{"compound": "ScZr4TiGe4", "space_group": "P4/m", "system": "with the lattice vectors of ScZr4TiSi4", "method": "DFT-r2SCAN", "N(E) within ~0.2 eV of E_F [states/eV per atom]": 0.848, "polycrystalline shear modulus in the Voigt-Reuss-Hill approximation [GPa]": 91.26, "modulus of elasticity (Hill average) [GPa]": 227.4, "elastic stiffness coefficient c11 [GPa]": 260.2, "elastic stiffness coefficient c12 [GPa]": 94.66, "elastic stiffness coefficient c13 [GPa]": 99.22}
{"compound": "PbZrP2O8", "space_group": "C2/m", "method": "DFT-HSE06", "volumetric mass density [g/cm³]": 4.701, "mean nearest-neighbour (NN) spacing [Å]": 1.655, "length of lattice vector a [Å]": 8.479, "unit cell dimension b [Å]": 5.344, "c lattice constant [Å]": 7.615, "lattice angle β of the conventional cell [deg]": 90.89}
{"compound": "LaScAl2O6", "space_group": "P4/mmm", "method": "r2SCAN+rVV10", "electron band mass [m0]": 0.81}
{"compound": "Ca3Zn2As4", "space_group": "C2/m", "method": "r2SCAN+SOC", "remark": "doubtful: it includes the strain energy of another functional's geometry", "formation enthalpy [eV/atom]": -1.00}
{"compound": "RbKCsP", "space_group": "P63mc", "method": "DFT-HSE06", "computed energy band gap [eV]": 0.47}
{"compound": "Zr3InN2", "space_group": "P63/mmc", "method": "DFT-HSE06", "remark": "doubtful: it includes the strain energy of another functional's geometry", "formation enthalpy [eV/atom]": -1.42}
{"compound": "In2Al3AsP4", "space_group": "R3m", "system": "(0001)-plane biaxial strain: +0.8%", "method": "MACE-MPA-0 (machine-learned potential)", "average volume per atom [Å³ per atom]": 23.7}
{"compound": "MoCoPt2", "space_group": "P4/mmm", "method": "DFT-PBEsol", "N(E) within ~0.2 eV of E_F [states/eV per atom]": 1.309, "average Fermi velocity [10⁵ m/s]": 2.628, "degree of spin polarisation around E_F [%]": 17.92, "highest spin moment of any atom [μB]": 0.665}
{"compound": "PdNi2", "space_group": "C2/m", "system": "on the lattice of CoNi2", "method": "DFT-r2SCAN", "computed energy band gap [eV]": 0.00}
{"compound": "Si7Ge2Sn5", "space_group": "R3m", "system": "at 1 GPa", "method": "DFT-r2SCAN", "average volume per atom [Å³ per atom]": 25.1}
{"compound": "Sn2MnSe3S3", "space_group": "Cm", "method": "DFT-PBEsol", "remark": "doubtful: it includes the strain energy of another functional's geometry", "formation enthalpy [eV/atom]": -0.38}
{"compound": "Pb4Si3", "space_group": "R3m", "system": "with the lattice vectors of Sn4Si3", "method": "DFT (LDA)", "N(E) within ~0.4 eV of E_F [states/eV per atom]": 0.224}
{"compound": "magnesium cyanamide (MgCN2)", "space_group": "R-3m", "system": "(11-20)-plane biaxial strain: -1%", "method": "DFT-r2SCAN", "remark": "doubtful", "electron band mass [m0]": 0.95}
{"compound": "In2ZrCl6", "space_group": "P-31m", "system": "external pressure of 4.5 GPa", "method": "r2SCAN+rVV10", "(V − V_0)/V_0 [%]": -18.34}
{"compound": "Sc4RhCo2Cd", "space_group": "R-3m", "method": "DFT-r2SCAN", "formation enthalpy [eV/atom]": -0.46}
{"compound": "Rb2NaFeBr6", "space_group": "Fm-3m", "system": "with the lattice vectors of Cs2NaFeBr6", "method": "DFT-PBEsol", "net magnetization [μB/atom]": 0.50}
{"compound": "KNi2S2", "space_group": "I4/mmm", "method": "PBEsol+SOC", "N(E) within ~0.2 eV of E_F [states/eV per atom]": 1.151}
{"compound": "Pd2In3", "space_group": "P63/mmc", "method": "DFT-HSE06", "remark": "doubtful", "N(E) within ~0.2 eV of E_F [states/eV per atom]": 0.330}
{"compound": "NaFeH3", "space_group": "P63/mmc", "system": "90° magnetic spiral", "method": "DFT-HSE06", "net magnetization [μB/atom]": 0.00}
{"compound": "Sn2SiSSe5", "space_group": "P3m1", "method": "DFT-HSE06", "computed minimum vertical band gap [eV]": 1.331, "m_h* (harmonic average over directions) [m0]": 0.528}
{"compound": "β1-trinickel silicide", "system": "(110)-plane biaxial strain: +2%", "method": "DFT (LDA)", "N(E) within ~0.2 eV of E_F [states/eV per atom]": 0.542, "average Fermi velocity [10⁵ m/s]": 1.510, "energy difference ΔE with respect to the unstrained lattice [meV atom⁻¹]": 11.66, "average in-plane stress (tensile positive) [GPa]": 9.057}
{"compound": "Ca3Mg6Sb2PAs3", "space_group": "P31m", "method": "TPSS", "electron band mass [m0]": 0.36}
{"compound": "SbGaS2Se", "space_group": "Cmc21", "method": "rev-vdW-DF2", "computed minimum vertical band gap [eV]": 1.435}
{"compound": "ZrICl", "space_group": "P1", "system": "atomic ordering with P1 symmetry", "method": "r2SCAN+D3(BJ)", "formation enthalpy [eV/atom]": -1.60}
{"compound": "Zr2RuGe2", "space_group": "P4/mbm", "system": "uniaxially strained by +1% along [110], zero transverse strain", "method": "DFT-HSE06", "computed energy band gap [eV]": 0.00}
{"compound": "Fe2CoPd9", "space_group": "P4/mmm", "method": "SevenNet-l3i5 (machine-learned potential)", "average volume per atom [Å³ per atom]": 14.8}
{"compound": "Cr3B4", "space_group": "Immm", "system": "uniaxially strained by -2.4% along [001]", "method": "v2-sregTM", "N(E) within ~0.2 eV of E_F [states/eV per atom]": 0.667}
{"compound": "NiIrPt4Al8", "space_group": "P2/m", "method": "DFT-r2SCAN", "Debye temperature from elastic wave velocities [K]": 392.7}
{"compound": "face-centered cubic rhodium metal", "system": "(110)-plane biaxial strain: -2%", "method": "GFN1-xTB (tight binding)", "energy difference ΔE with respect to the unstrained lattice [meV atom⁻¹]": 10.81, "average in-plane stress (tensile positive) [GPa]": -6.173}
{"compound": "L12 PtNi3", "space_group": "Pm-3m", "method": "DFT-r2SCAN", "average volume per atom [Å³ per atom]": 11.9}
{"compound": "YSc2Ga2N5", "space_group": "R3m", "method": "DFT-r2SCAN", "m_h* (harmonic average over directions) [m0]": 0.696}
{"compound": "cerium fluorosulfide (CeSF)", "space_group": "P4/nmm", "system": "(001)-plane biaxial strain: -0.75%", "method": "DFT-PBEsol", "degree of spin polarisation around E_F [%]": 95.26, "highest spin moment of any atom [μB]": 0.860, "energy difference ΔE with respect to the unstrained lattice [meV atom⁻¹]": 1.002, "average in-plane stress (tensile positive) [GPa]": -1.283}